* rhombohedral Lu2BiPO6 [R3m, no. 160]: MACE-MPA-0+D3(BJ) (machine-learned potential) bulk modulus B 81 GPa
* tetragonal AgCuCdPbSe4 [I-4, no. 82]: PET-OMat-S (machine-learned potential) V/N 27.9 Å³ per atom